Simulation summary

r2SCAN+U run on KNpVCl6 [P-31c] finished: mean energy of the filled vanadium 3d states measured from the valence band edge = -0.90 eV, number of 3p electrons per chlorine atom in filled states = 5.5, mean energy of the filled chlorine 3p states measured from the valence band edge = -3.42 eV
HSE06 run on Mn2Cr(PO4)3 [C2/c] finished: calculated minimum direct band gap = 2.55 eV
r2SCAN run on VCr5Rh6 [Immm] finished: vanadium electric field gradient (Vzz) = 0.98 ×10²¹ V/m², ηQ(V) = 0.56, absolute value of the nuclear quadrupole coupling constant of vanadium = 1.23 MHz, V NQR frequency ν_NQR (highest line) = 0.256 MHz
r2SCAN run on Y2CoRuZn [Imm2] finished: elastic constant C44 = 23.6 GPa, elastic constant C55 = 42.0 GPa, elastic constant C66 = 27.9 GPa
r2SCAN+rVV10 run on Cu2Pt(NH3)2(CN)6 [P-3m1] finished: effective mass of electrons in the (001) plane = 6.8 mₑ, electron effective mass along [001] = 6.9 mₑ
r2SCAN+rVV10 run on V4SbTe8 [F-43m] finished: magnetic polarization J = 0.25 T, Fermi-level spin polarization = 86 %
r2SCAN run on BaLu2Si3O10 [P21/m] finished: electron effective mass m* = 0.46 mₑ
r2SCAN+rVV10 run on Cs2TlVSe4 [I-42m] finished: minimum V–Se interatomic distance = 2.29 Å, minimum Tl–Se interatomic distance = 3.05 Å, minimum Cs–Se interatomic distance = 3.51 Å
r2SCAN run on YAl2Ge2 [P-3m1] finished: bulk elastic modulus = 79 GPa
r2SCAN+U run on Rb2NaNpO4 [P2/m] finished: neptunium site moment = 1.75 μ_B
r2SCAN run on Fe14IrGa [Cmmm] finished: DOS(EF) = 0.50 per eV per atom
r2SCAN run on TaWB [Cmcm] finished: boron electric field gradient (Vzz) = 0.36 ×10²¹ V/m², ηQ(B) = 0.79, absolute value of the nuclear quadrupole coupling constant of boron = 0.358 MHz, B NQR frequency ν_NQR (highest line) = 0.197 MHz
r2SCAN run on Y2Au2Ga3 [C2/m] finished: volume = 20 Å^3/atom
r2SCAN run on Pt2Cu3 [C2/m] finished: L* value = 83, a* = 1, yellowness (b*) = 4, chroma C* = 4
r2SCAN+rVV10 run on Tl3YAc2S6 [C2/m] finished: energy offset between the first and second valence bands = 0.98 eV
r2SCAN run on LiYCr2O8 [I-4m2] finished: density of states effective mass for electrons = 1.2 mₑ, effective DOS Nc (T = 300 K) = 3.4e+19 per cm³, ΔE to next CB = 0.41 eV, hole effective mass mh* = 4.8 mₑ, hole DOS mass mdh = 5.7 mₑ, effective DOS Nv (T = 300 K) = 3.4e+20 per cm³
r2SCAN run on Mg17In12 [I-43m] finished: minimum Mg–In interatomic distance = 2.93 Å, NN Mg–Mg separation = 3.18 Å
r2SCAN+rVV10 run on Ca2Sn3Bi3 [P-62m] finished: mean Bader charge on calcium atoms = 1.34 e, mean Bader charge on tin atoms = -0.03 e, mean Bader charge on bismuth atoms = -0.86 e
r2SCAN run on Sc2TiGaC [P4/mmm] finished: scandium electric field gradient (Vzz) = -10.0 ×10²¹ V/m², ηQ(Sc) = 0.14, absolute value of the nuclear quadrupole coupling constant of scandium = 53.3 MHz, Sc NQR frequency ν_NQR (highest line) = 11.4 MHz, titanium electric field gradient (Vzz) = -15.9 ×10²¹ V/m², ηQ(Ti) = 0.00
r2SCAN+rVV10 run on CoPt2Te6 [C2/m] finished: reflectivity (450 nm) = 45 %, reflectivity (550 nm) = 47 %, reflectivity (633 nm) = 47 %, reflectivity (650 nm) = 46 %
r2SCAN+U run on K2CoCr4O14·2H2O [P-1] finished: electron effective mass me* at 13° to [1−10] = 5.3 mₑ, electron effective mass me* at 5° to [110] = 7.1 mₑ
r2SCAN+rVV10 run on CsAcTe4 [P4/nbm] finished: number of 5p electrons per cesium atom in filled states = 6.0, mean energy of the filled cesium 5p states measured from the valence band edge = -8.91 eV, number of 6d electrons per actinium atom in filled states = 2.0, number of 5f electrons per actinium atom in filled states = 0.4, mean energy of the filled actinium 5f states measured from the valence band edge = -3.15 eV, number of 5s electrons per tellurium atom in filled states = 1.8
HSE06 run on C5H11N [P2_1/c] finished: calculated minimum direct band gap = 5.81 eV, calculated Eg (with SOC) = 5.72 eV
r2SCAN run on Mg3PdGa3Si2 [P-62m] finished: calculated band gap Eg = 0.0 eV